DFT results

Within r²SCAN+rVV10, RbGe2SiP3 (space group Pmc2_1) is found to have an electron m* (∥ c) of 0.33 m_e, an a-axis electron effective mass of 0.36 m_e and an electron effective mass along [010] of 0.93 m_e.
C13H10BrNO (space group P-1) was studied in r²SCAN+rVV10, where its density of states effective mass for electrons equals 9.8 m_e, its Nc at 300 K equals 7.6e+20 cm^-3, its spacing of the two lowest CBs equals 0.00 eV, its hole effective mass equals 8.3 m_e, its valence-band density-of-states effective mass equals 6.7 m_e and its effective valence band density of states (300 K) equals 4.3e+20 cm^-3.
Rb4AcNp3O12 (space group Im-3m) was studied in DFT-r2SCAN, where its energy above the convex hull equals 36 meV/atom, its cohesive energy Ec equals 5.62 eV atom⁻¹, its ρ_calc equals 7.20 g/cm3 and its heat of formation with spin-orbit effects included equals -2.969 eV atom⁻¹.
Cs3Y2US6 (space group C2/m) was studied in DFT-HSE06, where its theoretical minimum direct energy gap equals 0.83 eV.
Cs2PoOF4 (space group Cmcm) was studied in DFT-HSE06, where its theoretical minimum direct energy gap equals 6.36 eV, its theoretical Eg^SOC equals 5.80 eV and its theoretical spin-orbit-corrected direct band-gap energy equals 5.80 eV.
MgAg3Zn (space group C2/c) was studied in DFT-r2SCAN, where its ΔEf equals -0.1 eV atom⁻¹.
K2WCl6 (space group C2/m) was studied in r²SCAN+U+rVV10, where its average K Bader charge equals 0.88 e, its average W Bader charge equals 2.13 e and its average Cl Bader charge equals -0.65 e.
Within DFT-r2SCAN, Sc3Co2Sn4 (space group C2/m) (remark: metallic, and in good metals electrons carry most of the heat) is found to have a ratio of bulk modulus to shear modulus of 2.01, a compressional wave velocity of 4.54 km/s, a S-wave velocity VS of 2.48 km/s, an average acoustic velocity of 2.77 km/s, a characteristic Debye temperature Θ of 302 K and a κL,min of 0.71 W/m·K.
Ba2NpNbO6 (space group C2/m) was studied in r²SCAN+U, where its distance between the nearest niobium and oxygen atoms equals 2.01 Å, its distance between the nearest neptunium and oxygen atoms equals 2.33 Å and its distance between the nearest barium and oxygen atoms equals 2.74 Å.
RuSbAs (space group Pmn2_1) was studied in DFT-r2SCAN, where its elastic constant C44 equals 133 GPa, its elastic constant C55 equals 64.3 GPa and its elastic constant C66 equals 118 GPa.
NaGaSiF6 (space group P312) was studied in DFT-r2SCAN, where its effective mass of conduction electrons within the a–b plane equals 1.1 m_e and its electron m* (∥ c) equals 1.3 m_e.
Within r²SCAN+U, Ni3Pa(BO3)4 (space group C2) is found to have an average volume per atom of 10 Å3/atom.
Ca2ZrVO6 (space group C2/m) was studied in r²SCAN+U, where its average volume of calcium atoms by Bader partitioning equals 11.9 Å^3, its average volume of zirconium atoms by Bader partitioning equals 9.8 Å^3, its average volume of vanadium atoms by Bader partitioning equals 6.7 Å^3 and its average volume of oxygen atoms by Bader partitioning equals 13.2 Å^3.
Within r²SCAN+rVV10, MgBr2·9H2O (space group C2/c) is found to have a Br NQCC (absolute value) of 35.2 MHz and a frequency of the uppermost Br NQR line of 18.3 MHz.
Ti6CuP2 (space group P-62m) was studied in DFT-r2SCAN, where its average volume of titanium atoms by Bader partitioning equals 11.8 Å^3, its average volume of copper atoms by Bader partitioning equals 20.0 Å^3 and its average volume of phosphorus atoms by Bader partitioning equals 22.0 Å^3.
Within DFT-r2SCAN, HfAu2Zn8 (space group Immm) is found to have an average Hf Bader charge of 1.45 e, an average Au Bader charge of -0.96 e and an average Zn Bader charge of 0.06 e.
Within DFT-r2SCAN, Nb2CoP (space group P2_1/m) is found to have a B0 of 225 GPa.
RhZn6 (space group Cmmm) was studied in DFT-r2SCAN, where its interband part of Im ε(ω) at a photon energy of 3 eV equals 19 and its interband part of Im ε(ω) at a photon energy of 5 eV equals 7.3.
Within DFT-r2SCAN, Rb2NaPu3O12 (space group R-3m) is found to have a magnetization of 0.037 T.
K2YPuO6 (space group Fm-3m) was studied in r²SCAN+U, where its 3p orbital population per K atom (occupied states) equals 6.0, its K 3p-band center vs. VBM (occupied states) equals -11.49 eV, its 4d orbital population per Y atom (occupied states) equals 1.2, its Y 4d-band center vs. VBM (occupied states) equals -2.30 eV, its 6d orbital population per Pu atom (occupied states) equals 1.7 and its Pu 6d-band center vs. VBM (occupied states) equals -2.88 eV.
MoMn4Al (space group F-43m) was studied in DFT-r2SCAN, where its CIELAB lightness L* equals 81, its CIE a* equals -1, its b* (CIELAB color) equals 2 and its colour coordinate C* (CIELAB) equals 3.
Sc3Al (space group Pm-3m) was studied in DFT-r2SCAN, where its CIELAB lightness L* equals 80, its CIE a* equals 0.00, its b* (CIELAB color) equals 13 and its colour coordinate C* (CIELAB) equals 13.
Within DFT-r2SCAN, CuHgSeCl (space group Pbam) is found to have a ΔEf of -0.5 eV atom⁻¹.
V4MoAl (space group P4/mmm) was studied in DFT-r2SCAN, where its average volume of vanadium atoms by Bader partitioning equals 12.9 Å^3, its average volume of molybdenum atoms by Bader partitioning equals 18.1 Å^3 and its average volume of aluminum atoms by Bader partitioning equals 15.8 Å^3.
Within DFT-r2SCAN, Ba2PdCu (space group P2_1/m) is found to have a CIELAB lightness L* of 72, a CIE a* of 3, a b* (CIELAB color) of 1 and a colour coordinate C* (CIELAB) of 3.
LaAg3F12 (space group R-3c) was studied in DFT-r2SCAN, where its average Ag Bader charge equals 1.53 e, its average La Bader charge equals 2.44 e and its average F Bader charge equals -0.59 e.
Within r²SCAN+rVV10, C5H9FN2O3 (space group P212121) is found to have a ΔEf of -0.6 eV atom⁻¹.
Within r²SCAN + SOC, PtS2 (space group Pbca) is found to have a VB spin splitting of 0.00 meV, a spin-splitting parameter α of the valence band of 0.00 eV Å, a SOC-induced conduction-band spin splitting of 0.00 meV and a spin-splitting parameter α of the conduction band of 0.00 eV Å.
Within DFT-r2SCAN, Ho2Cu(SO4)2(TeO3)2 (space group P-1) is found to have a size of the spin moment μS per copper atom with spin-orbit interaction, neglecting 4f moments of 0.68 μB.
Within DFT-r2SCAN, GdNi5 (space group P6/mmm) is found to have a hyperbolic spectral bandwidth Δ(ħω) of 0.00 eV and a ⟨ε2^inter⟩ (800–2500 nm) of 42.
Tl2GeF4 (space group Fmm2) was studied in DFT-r2SCAN, where its average volume of thallium atoms by Bader partitioning equals 31.0 Å^3, its average volume of germanium atoms by Bader partitioning equals 19.5 Å^3 and its average volume of fluorine atoms by Bader partitioning equals 15.8 Å^3.
Within DFT-r2SCAN, K2PtPaO6 (space group Fm-3m) is found to have a ΔEf of -2.2 eV atom⁻¹.